DFT results

clean copper (111) surface, (cyclopentadienyl)trimethoxohafnium adsorbed on a full inhibitor layer of acetic acid (bound by AcOH → C2H3O2* + ½ H2; 6.7 per nm²), less one molecule per cell,, 1.48 nm² cell
functional: transition-state theory on rev-vdW-DF2//r2SCAN+rVV10
remark: not checked against measurements; with estimated vibrations
log10 of the rate constant of molecular desorption in s⁻¹ (150 °C): 12.2

clean tungsten (110) surface, HfCl4 adsorbed on a full inhibitor layer of butylsilane (bound by SiH3(nBu) → SiC4H11* + ½ H2; 4.7 per nm²), 1.48 nm² cell
functional: transition-state theory on optB88-vdW//r2SCAN+rVV10
remark: not checked against measurements; with estimated vibrations
log10 of the rate constant of molecular desorption in s⁻¹ (150 °C): 12.0
log10 of the rate constant of molecular desorption in s⁻¹ (250 °C): 12.9

amorphous SiO2 with 4.1 OH per nm², bis(ethylcyclopentadienyl)ruthenium adsorbed on a full inhibitor layer of octylphosphonic acid (bound by OctPO3H2 + OH* → PC8H18O3* + H2O; 4.1 per nm²), 1.45 nm² cell
functional: transition-state theory on rev-vdW-DF2//r2SCAN+rVV10
remark: not checked against measurements; one patch of a glass that a learned potential made; the slab has a lower form; with estimated vibrations
log10 of the rate constant of molecular desorption in s⁻¹ (150 °C): 12.7

TiN(111) + 1 ML O (next-layer N sites) + 1/3 ML H (on O), bis(ethylcyclopentadienyl)ruthenium adsorbed on a full inhibitor layer of 3-hexyne (bound by hexyne + H* → C6H11*; 3.1 per nm²), 1.62 nm² cell
functional: transition-state theory on rev-vdW-DF2//r2SCAN+rVV10
remark: not checked against measurements; with estimated vibrations
log10 of the rate constant of molecular desorption in s⁻¹ (150 °C): 12.7

Si0.5Ge0.5(100) with Si-OH and Ge-H on every dimer, zigzagging between the two sides of the row, HfCl4 adsorbed on a full inhibitor layer of (dimethylamino)trimethylsilane (bound by SiMe3(NMe2) + H* → SiC3H9* + C2H7N; 3.3 per nm²), 1.22 nm² cell
functional: transition-state theory on HSE06-D3(BJ)//r2SCAN+rVV10
remark: not checked against measurements; one random arrangement of the alloy; with estimated vibrations
log10 of the rate constant of molecular desorption in s⁻¹ (150 °C): 12.7

Si(110) slab with one H adsorbed on each Si atom of the top layer, methoxo(methyl)bis(methylcyclopentadienyl)hafnium adsorbed, 1.25 nm² cell
functional: transition-state theory on HSE06-D3(BJ)//r2SCAN+rVV10
remark: not checked against measurements
log10 of the rate constant of molecular desorption in s⁻¹ (150 °C): 10.7
log10 of the rate constant of molecular desorption in s⁻¹ (250 °C): 12.2
log10 of the rate constant of molecular desorption in s⁻¹ (350 °C): 13.1

amorphous HfO2 with 6.7 OH per nm², tetrakis(dimethylamido)hafnium adsorbed on a full inhibitor layer of 1,2,4-triazole (bound by triazole + OH* → C2H2N3* + H2O; 4.2 per nm²), less one molecule per cell,, 1.19 nm² cell
functional: transition-state theory on r2SCAN+rVV10
remark: not checked against measurements; one patch of a glass that a learned potential made; with estimated vibrations
log10 of the rate constant of molecular desorption in s⁻¹ (150 °C): 10.9

bare Ru(0001), bis(ethylcyclopentadienyl)ruthenium adsorbed on a full inhibitor layer of 1-octanethiol (bound by OctSH → C8H17S* + ½ H2; 5.7 per nm²), 1.57 nm² cell
functional: transition-state theory on optB88-vdW//r2SCAN+rVV10
remark: not checked against measurements; with estimated vibrations
log10 of the rate constant of molecular desorption in s⁻¹ (150 °C): 12.3

Ge(100)-(2×1), with one H on each dimer atom, tetrakis(dimethylamido)hafnium adsorbed, 1.28 nm² cell
functional: transition-state theory on r2SCAN+rVV10
remark: not checked against measurements
log10 of the rate constant of molecular desorption in s⁻¹ (150 °C): 11.8

amorphous Al2O3 with 7.2 OH per nm², MoCl5 adsorbed on a full inhibitor layer of octylphosphonic acid (bound by OctPO3H2 → OctPO3H2*; 4.5 per nm²), 1.11 nm² cell
functional: transition-state theory on HSE06-D3(BJ)//r2SCAN+rVV10
remark: not checked against measurements; one patch of a glass that a learned potential made; the reference layer relaxed to a lower form; the slab has a lower form; with estimated vibrations
log10 of the rate constant of molecular desorption in s⁻¹ (250 °C): 13.0

clean molybdenum (110) surface, (cyclopentadienyl)indium adsorbed on a full inhibitor layer of (dimethylamino)trimethylsilane (bound by SiMe3(NMe2) → SiC5H14N* + ½ H2; 2.0 per nm²), 1.54 nm² cell
functional: transition-state theory on r2SCAN+rVV10
remark: not checked against measurements; it binds more strongly between the inhibitors; rates may be too high at low temperature; with estimated vibrations
log10 of the rate constant of molecular desorption in s⁻¹ (150 °C): 12.4

amorphous Ta2O5 with 4.7 OH per nm², carrying the product of O-H* + Ru(acac)2(CO)2 → O-Ru(acac)(CO)2* + Hacac, H2 adsorbed, 1.27 nm² cell
functional: transition-state theory on rev-vdW-DF2//r2SCAN+rVV10
remark: not checked against measurements; one patch of a glass that a learned potential made; the precursor's own reaction is doubtful; the reference surface relaxed to a lower form; the slab has a lower form
log10 of the rate constant of molecular desorption in s⁻¹ (150 °C): 12.5
log10 of the rate constant of molecular desorption in s⁻¹ (250 °C): 12.5
log10 of the rate constant of molecular desorption in s⁻¹ (350 °C): 12.5
log10 of the rate constant of molecular desorption in s⁻¹ (450 °C): 12.4